First-principles data

Compound & Space group & System & Theory & Remark & Result \\
\hline
MnCl2(10-14) facet & - & top Mn atom (originally bonded to 5 Cl) carrying 1 Me2amd (the surface has 1 Cl fewer; Me2amd = N,N'-dimethylacetamidinate), in-plane supercell area: 1.58 nm2 & r²SCAN+rVV10 & - & Bader charge of the Mn atom 1.43 e; total Bader charge of the ligands -0.60 e; outward displacement of the Mn atom 0.42 Å; length of the Mn atom's shortest bond to the surface 2.50 Å; number of the Mn atom's remaining bonds to the surface 4 \\
H-terminated diamond(111) (one H per surface C atom) & - & band of the antisymmetric Hf-N stretch of N bonded to two C and Hf (mixed with the torsion of CH3 bonded to N; skeletal bend at N bonded to two C and Hf; 2 modes per cell) at the reacting site after the step C-H* + Hf(NMe2)4 → C-Hf(NMe2)3* + HNMe2, slab model with a cell area of 0.9 nm² & PBEsol & not checked against measurements; the product may have lower forms; less sure, as it couples to atoms that were held & infrared intensity (per cell, field normal to the surface) 0.0 km/mol \\
bare anatase TiO2(001) & - & etch step NF3(g) → 2 F (each on 1 Ti) + NF (on 1 O), with the surface's Ti-O and Ti-O parted (NF3 breaking its N-F bond), 1.28 nm² cell & RPBE//r²SCAN+rVV10 & not checked against measurements; the surface is metastable, as it has a lower form & adsorption energy before reaction (negative if bound) 0.23 eV; reaction energy (from the separated reactants to the product) -4.46 eV \\
zircon (ZrSiO4) & - & (F_O + Al_Si) complex, charge 0, atom: O with 1 Al at 1.70 Å and 2 Zr at 2.05 to 2.22 Å, 1.7 Å from the defect & PBEsol ΔSCF on r²SCAN geometries & such values missed their lab check & core-level O 1s binding-energy shift (relative to the perfect crystal) -0.70 eV \\
zinc-blende InP & F-43m & In on P's site, charge +1, spin 3/2, about Td symmetry, nucleus: P with 4 In at 2.54 to 2.56 Å, 4.24 Å from the atom with the most spin, mean of 12 alike & HSE06 & the isotropic part lacks core polarization & isotropic ³¹P hyperfine coupling a 20.3 MHz; axial ³¹P hyperfine coupling b (A∥ = a + 2b) 7.36 MHz \\
fluorinated m-ZrO2(-111) slab with F coverage of 18.0 nm⁻² & - & recoil ejection of O from the surface, θ = 25° from the outward normal, φ random over open azimuths, O with 3 O-Zr surface bonds sitting 1.89 Å beneath the highest atom, 1.33 nm² cell, T = 0 K & r²SCAN molecular dynamics & not checked against measurements; from the kinematics of one elastic head-on hit from behind, so not a sputtering threshold & minimum He ion energy to give the threshold recoil 17.4 eV; minimum Ne ion energy to give the threshold recoil 11.3 eV; minimum Ar ion energy to give the threshold recoil 13.6 eV; minimum Kr ion energy to give the threshold recoil 20.6 eV; minimum Xe ion energy to give the threshold recoil 28.7 eV; minimum electron energy to give the threshold recoil 75.5 keV \\
Nb3 cluster adsorbed on clean RuAl(110) & - & lowest-energy geometry found, no chemical reaction with the support & PBEsol & the same calculation in r2SCAN+rVV10 missed its lab check; the program warned about an electronic state & binding energy per atom against free atoms (positive if bound) 7.11 eV \\
Sb diffusion along the [1-210] symmetric tilt boundary with a (10-11) boundary plane in hcp Ru & - & - & r²SCAN & this method missed its lab check & migration barrier of the pair of substitutional Sb and a vacancy on Ru sites (along [1-210]) 2.15 eV; migration barrier of the pair of substitutional Sb and a vacancy on Ru sites (along [10-1-2]) 2.82 eV \\
amorphous In-Ga-Zn oxide (In:Ga:Zn = 3:2:1) & - & In atom (bonded to 5 O; to 6 O without the defect; 2.77 Å from the defect) at an O vacancy holding one H (charge -1; as H on metal; the missing O was bonded to 2 In and 2 Ga; nearest metals Ga at 1.6 Å, In at 2.1 Å, Ga at 2.2 Å, In at 2.8 Å and Zn at 3.4 Å) & LAK on r²SCAN geometries & such values missed their lab check, which had only other elements; a learned potential made the glass; it may ionize in a larger cell; metals trap two of the electrons, and in HSE06 such forms are almost never as stable as charge +1 & quadrupole coupling C_Q of ¹¹⁵In 272 MHz \\
HZO (HfZrO4) & Pc & (H_i + V_O) complex, 2Hf+2Zr-coordinated O site (mean 2.19 Å), net spin polarization 0 μB in the -1 charge state and 1 μB in the -2 charge state, -2 state taken in its metastable configuration & HISS & such values missed their lab check & relaxation energy (charge -1, from the geometry of charge -2) 0.90 eV; Huang Rhys factor (charge -1, from the geometry of charge -2) 23; effective phonon energy (charge -1, along the -1/-2 configuration coordinate) 32 meV; effective phonon energy (charge -2, along the -1/-2 configuration coordinate) 30 meV \\
reaction Si2Cl6* → SiCl2SiCl3* + Cl* on Si-terminated CoSi2(111) precovered with 1.3 iPr-amd per nm² & - & 1.49 nm² cell, iPr-amd: N,N'-diisopropylacetamidinate & rev-vdW-DF2 & this method missed its lab check on clean surfaces' barriers & activation barrier from the adsorbed reactant 0.61 eV; energy of the transition state relative to the gas-phase reactant 0.09 eV \\
a-In–Ga–Zn–O with cation ratio In:Ga:Zn = 2:1:2 & - & Ga atom (bonded to 4 O; 3.55 Å from the defect) (the lower in shift of 2 such) at an O vacancy with one H 2.2 Å away (charge -1; as H on metal; the missing O was bonded to 2 In and 1 Zn; the metals nearest to the vacant site are Zn at 1.7 Å, In at 2.0 Å, In at 2.4 Å, Zn at 2.9 Å and Ga at 3.5 Å) & r²SCAN & not checked against measurements; a learned potential made the glass; metals trap two of the electrons, and in HSE06 such forms are almost never as stable as charge +1; without the cell's charged background, about 0.2 eV higher per unit of positive charge; with the core hole its sign may differ & initial-state Ga 1s binding-energy shift (relative to its element's mean in the defect-free film) 0.47 eV; initial-state Ga 1s binding-energy shift (relative to the same atom without the defect) 0.27 eV \\